DFT results

## AuAg₂Zn (No. 123), keeping the AuCu₂Zn lattice
optB88-vdW results
density of states within about 0.2 eV of the Fermi level: 0.256 states/eV per atom
mean Fermi velocity: 11.83 10⁵ m/s

## Hf₃Ru₂Cu (No. 123)
DFT (LDA) results
density of states within about 0.2 eV of the Fermi level: 0.529 states/eV per atom